Simulation summary

formula, space group, system, theory, result
SnPbGe2, Pmc21, +1.6% biaxial strain in the (001) plane, r2SCAN+rVV10, density of states within about 0.2 eV of the Fermi energy 0.069 states/eV per atom; strain energy E_s 5.391 meV/atom; avg. in-plane stress (+ = tension) 1.784 GPa
Sc2Pt3Zn, P-3m1, -, PBEsol, density of states within about 0.2 eV of the Fermi energy 0.510 states/eV per atom; C11 213.3 GPa; C12 142.4 GPa; C13 115.0 GPa; C33 251.4 GPa; C44 -7.90 GPa